Formula & Symmetry & Case & Theory & Remark & Result \\
\hline
Co2 Cu3 Ni2 & No. 166 & Ni-site Pt (Pt$_{\mathrm{Ni}}$), with 25% platinum & PBEsol & - & density of states within about 0.4 eV of the Fermi level 0.902 states/eV per atom; spin polarisation near the Fermi level -59.04 %; net spin moment of the cell 8.505 μB; largest spin moment on one atom 1.702 μB \\
ordered CaLaAg$_{4}$Si$_{3.5}$Ge$_{0.5}$ & No. 8 & dopant pair: middle & HSE06 & - & density of states within about 0.4 eV of the Fermi level 0.228 states/eV per atom \\
C1 Si7 & No. 115 & neutral Si-site vacancy (V$_{\mathrm{Si}}$) (site 1 of 4), 32-atom simulation cell & r2SCAN & - & density of states within about 0.4 eV of the Fermi level 0.165 states/eV per atom \\
Al2 Co3 Mo1 & No. 123 & - & r2SCAN & - & density of states within about 0.4 eV of the Fermi level 0.495 states/eV per atom \\
As1 Hf1 & No. 160 & neutral As-site vacancy (V$_{\mathrm{As}}$) (site 2 of 2), 28-atom simulation cell & TM & - & density of states within about 0.4 eV of the Fermi level 0.365 states/eV per atom \\
In1 Pd1 Pt1 Y1 & No. 186 & Y-site Sr (Sr$_{\mathrm{Y}}$), 1 out of 8 & v2-sregTM & - & density of states within about 0.4 eV of the Fermi level 0.529 states/eV per atom \\
ReO3-type titanium(III) fluoride & - & - & TM & - & density of states within about 0.4 eV of the Fermi level 0.549 states/eV per atom; spin polarisation near the Fermi level 98.07 %; largest spin moment on one atom 0.914 μB \\
Be2 Fe1 Ru1 Si2 & No. 38 & - & LDA & - & density of states within about 0.4 eV of the Fermi level 0.155 states/eV per atom \\
Ca1 Ir3 Ti2 & No. 123 & - & rMS-RPBEl & doubtful & density of states within about 0.4 eV of the Fermi level 0.513 states/eV per atom \\
ordered Zr$_{0.5}$Ti$_{0.5}$Au$_{3}$ & No. 12 & Zr-site Hf (Hf$_{\mathrm{Zr}}$), 1 out of 4 & MGGAC & - & density of states within about 0.4 eV of the Fermi level 0.606 states/eV per atom \\
Sb3 Se2 Te2 & No. 12 & Te-site S (S$_{\mathrm{Te}}$), with 25% sulfur & HSE06 & doubtful: the cells may differ in a second way, such as a distortion that only some of them made, so their differences needn't come from the stated change & density of states within about 0.4 eV of the Fermi level 0.267 states/eV per atom \\
Ag1 Ca2 N1 Rh1 & No. 123 & - & LDA & - & density of states within about 0.4 eV of the Fermi level 0.378 states/eV per atom; shear modulus (Hill average) 48.79 GPa; Young's modulus (Hill average) 125.1 GPa; elastic constant C11 152.2 GPa; elastic constant C12 22.00 GPa; elastic constant C13 57.88 GPa \\
Al1 Nb1 Ru2 & No. 225 & - & r2SCAN+SOC & - & density of states within about 0.4 eV of the Fermi level 0.072 states/eV per atom \\
Si7C3Ge4 & P1 & - & GFN1-xTB (tight binding) & - & density of states within about 0.4 eV of the Fermi level 0.054 states/eV per atom \\
Lu3 Ni2 Ru4 Y3 & No. 139 & - & r2SCAN & - & density of states within about 0.4 eV of the Fermi level 0.494 states/eV per atom; shear modulus (Hill average) 52.97 GPa; Young's modulus (Hill average) 137.7 GPa; energy of mixing from Y3Ru2Ni and Lu3Ru2Ni in the P4/mmm structure 7.007 meV/atom; Poisson's ratio (Hill average) 0.300; longitudinal speed of sound in a polycrystal 4.366 km/s \\
Pt5Zn & P4/mmm & Pd substituting for Pt (site 2 of 3), 1 in 20 & HSE06 & - & density of states within about 0.4 eV of the Fermi level 0.763 states/eV per atom \\